{"compound": "rhombohedral Ir₂Eu₆N₆O", "space_group": "R-3", "method": "PBE+U", "ΔHf [eV per atom]": -1.0}
{"compound": "tetragonal Cu₂USi₂", "space_group": "I4/mmm", "method": "PET-OMat-S (machine-learned potential)", "ΔHf [eV per atom]": -0.3}
{"compound": "rhombohedral Hg₂Pb₂S₃Se", "space_group": "R3m", "method": "PBEsol", "ΔHf [eV per atom]": -0.3}
{"compound": "Ag3TeO3F3", "space_group": "R3", "method": "PBEsol", "ΔHf [eV per atom]": -0.9}
{"compound": "tetragonal ScAuTe₂", "space_group": "I-42d", "method": "SevenNet-l3i5 (machine-learned potential)", "ΔHf [eV per atom]": -0.6}
{"compound": "triclinic B₂Al₃InN₆", "space_group": "P1", "method": "PET-OMAD-S (machine-learned potential)", "ΔHf [eV per atom]": -1.0}
{"compound": "rhombohedral NbFeO₃", "space_group": "R-3", "method": "r²SCAN", "ΔHf [eV per atom]": -2.2}
{"compound": "Rb2NbCl6", "space_group": "Fm-3m", "method": "PET-MAD-S 1.6 (machine-learned potential)", "ΔHf [eV per atom]": -1.9, "observed": "formation enthalpy -1619 kJ/mol"}
{"compound": "orthorhombic HgMg₂Se₂Te", "space_group": "Cmc2₁", "method": "HSE06", "ΔHf [eV per atom]": -1.0}
{"compound": "tetragonal SnCd₄S₅", "space_group": "I4/mmm", "method": "HSE06", "remark": "doubtful: it includes the strain energy of another functional's geometry", "ΔHf [eV per atom]": -0.5}
{"compound": "orthorhombic MoP₂", "space_group": "Cmc2₁", "method": "SevenNet-l3i5 (machine-learned potential)", "ΔHf [eV per atom]": -0.6}
{"compound": "cubic SnCo₂Cr", "space_group": "Fm-3m", "method": "HSE06", "remark": "doubtful: it includes the strain energy of another functional's geometry", "ΔHf [eV per atom]": 0.1}
{"compound": "orthorhombic Co₂Ti₃Si₃", "space_group": "Cmcm", "method": "PBEsol", "ΔHf [eV per atom]": -0.8}
{"compound": "HfSeBr2", "space_group": "R3m", "method": "MACE-MPA-0 (machine-learned potential)", "ΔHf [eV per atom]": -0.9}
{"compound": "cubic Al₂Ni", "space_group": "Fm-3m", "method": "LDA", "ΔHf [eV per atom]": -0.5}
{"compound": "orthorhombic Cd₄BeSe₃Te₂", "space_group": "Imm2", "method": "SevenNet-l3i5 (machine-learned potential)", "ΔHf [eV per atom]": -0.5}